DFT results

Calculations on triclinic Ag2ZnSiSe3S in P1 with r2SCAN yield a relative permittivity ε_r (electronic contribution, averaged over directions) of 6.745 and a long-wavelength index of refraction (isotropic average) of 2.597.